O vacancy with added S near the amorphous HfO2/amorphous In2O3 interface, 1.0 angstroms inside the HfO2 (amorphous) from interface 1 by HISS (remark: one site in one model; shallow levels aren't counted; includes a wider rearrangement of the stack; a more oxidized form may be more stable; a charge that is stable in HSE06 wasn't tried in r2SCAN; its depth differs with its charge) → stable defect charge at EF − EV = 0, with EV that of a-In2O3 6 e